DFT results

* reduced-density amorphous InGaZnO4 (ρ = 5.53 g cm⁻³), In atom (bonded to 5 O; 3.39 Å from the defect) at interstitial H (charge -1; as H on metal; nearest metals Zn at 1.7 Å, In at 1.9 Å, Zn at 2.9 Å, In at 2.9 Å and In at 3.4 Å): LAK on r2SCAN geometries (remark: such values missed their lab check, which had only other elements; a learned potential made the glass; usually not the lowest form at this charge) quadrupole coupling constant C_Q of ¹¹⁵In 190 MHz